Calculated properties

[PBEsol+U] TiVO3 (Pm-3m) (remark: not the ground state): magnetization M = 0.6 μB/atom